{"formula": "tetragonal Fe₇Si", "sg": "I4/mmm", "xc": "DFT-r2SCAN", "NN Fe–Fe separation [Å]": 2.44, "closest Fe–Si contact distance [Å]": 2.47}
{"formula": "triclinic C₁₈H₁₈FNO", "sg": "P1̄", "xc": "r²SCAN+rVV10 shifted to the HSE06 gap", "direct absorption onset at α = 1 μm⁻¹ [eV]": 4.15, "computed offset of the absorption onset above the band gap [eV]": 0.05, "direct absorption onset at α = 10 μm⁻¹ [eV]": 4.22, "linear absorption coefficient (direct transitions, 589 nm) [per μm]": 0.00, "photovoltaic efficiency limit of a 0.5 μm film from direct optical transitions [%]": 0.0}
{"formula": "tetragonal Pd₄CuAu₄", "sg": "I4/mmm", "xc": "DFT-r2SCAN", "optical reflectivity R at 450 nm [%]": 53, "optical reflectivity R at 550 nm [%]": 59, "optical reflectivity R at 633 nm [%]": 63, "optical reflectivity R at 650 nm [%]": 64}
{"formula": "rhombohedral Bi₂Ti₃(PO₄)₆", "sg": "R3", "xc": "DFT-r2SCAN", "effective mass of electrons [m0]": 21.00}